Q: What does DFT-LDA give for Rb2HgO2 [I4/mmm] (in the Cs2HgO2 lattice)?
A: The theoretical band gap is 1.94 eV.

Task: estimate the PET-OMat-S (machine-learned potential) result for W2NbCN2 [P3m1].
Answer: elastic constant C44 163.8 GPa, Poisson's ratio (Hill average) 0.258, longitudinal speed of sound in a polycrystal 6.831 km/s, transverse speed of sound in a polycrystal 3.904 km/s and elastic Debye temperature 585.4 K